PBEsol predicts that Pd at the Co position (next to 8 Co and 4 Fe) in FeCo$_2$Ni$_2$ [I4mm] (1/18 substitution) has a substitution energy of 0.28 eV.

HSE06 gives Y2ScNiZn2 [P2/m] a volume of 20.4 Å^3/atom.

r²SCAN+D3(BJ)-ATM gives neutral antisite Se on the Te sublattice (site 3 of 5) in CdZn$_5$SeTe$_5$ [P3m1] (36-atom cell, chemical potentials of the pure elements) a defect formation enthalpy ΔH$_f$ of -0.44 eV.

MACE-MPA-0 (machine-learned potential) gives MnV$_4$PtC$_2$ [Immm] a G$_H$ of 77.37 GPa, an E$_{Hill}$ of 210.3 GPa, a maximum phonon frequency at Γ (simulation cell) of 533.7 cm⁻¹, a ν$_H$ of 0.359, a v$_L$ (polycrystal) of 6.314 km s⁻¹ and an aggregate shear-wave velocity V$_S$ of 2.959 km s⁻¹.

PBEsol predicts that a neutral Sr vacancy (12-fold site) in BaSr2Zn [P4mm] (32-atom cell) has an electronic DOS in a window of about ±0.4 eV centered on the Fermi energy of 1.087 states/eV per atom.

SOGGA11 predicts that Ir at the Ru position in NbRuNiAl [I$\bar{4}$m2] (1/8 substitution) (remark: doubtful: it includes the strain energy of another functional's geometry) has a substitution energy of -0.52 eV.

r2SCAN gives a neutral missing Cd atom (site 2 of 2) in ordered Mg$_{0.5}$Cd$_{0.25}$Zn$_{0.25}$O [Pm] (32-atom supercell) an avg. 1NN radial relaxation around the defect (+ outward, − inward) of 0.074 Å and a maximum atomic displacement in the host lattice of 0.227 Å.

PET-OMat-S (machine-learned potential) predicts that Fe2Co3Ge [P-3m1] has a ΔH$_f$ of -0.13 eV atom⁻¹.